| Compound | Space group | Case | Method | Remark | Result |
|---|---|---|---|---|---|
| Ga2SSe | - | nanosheet | HSE06 hybrid DFT | doubtful | EA 3.6 eV |
| Co2FeMnNi2Pt2 | Pmmm, orthorhombic | SL with (m, n) = (2, 2) | BLYP | - | atomic volume 13 Å³/atom |
| C6HfNb2Ta2Ti | P3m1, trigonal | SL with (m, n) = (1, 1) | r2SCAN meta-GGA | - | formation energy per atom -0.9 eV/atom |
| Cr2Se2Te | - | nanosheet, double layer, interlayer rotation 180°, Te at the Cr top site | r2SCAN+rVV10 | - | net magnetic moment μ 1.2 Bohr magnetons per atom |